[PBE0-D3(BJ)] the gas-phase reaction ZnH(NEtMe) → Zn + HNEtMe: magnitude of the imaginary frequency at the transition state = 1085 cm⁻¹, dTS(Zn-H), breaking bond = 1.629 angstrom, dTS(Zn-N), breaking bond = 2.033 angstrom, d(N-H) of the forming bond in the transition state = 1.810 angstrom
[transition-state theory on ωB97M-V//r²SCAN+rVV10] (2×1)-reconstructed Si(100) with each dimer capped by one OH and one H (OH groups all on the same side of the row), reaction BuSH → SBu* + H* (by S-H scission, opening one of the surface's Si-Si bonds; BuSH = butanethiol), supercell area 1.18 nm², p_gas = 10 Pa (remark: r2SCAN+rVV10 missed its lab check on sticking probabilities; the product can fall back, so it assumes a further step that takes 1 s; with estimated vibrations): log10 of net reaction events per site per second at 150 °C, disregarding competing reactions = -16.4, log10 of net reaction events per site per second at 250 °C, disregarding competing reactions = -13.6, log10 of net reaction events per site per second at 350 °C, disregarding competing reactions = -11.9, log10 of net reaction events per site per second at 450 °C, disregarding competing reactions = -12.0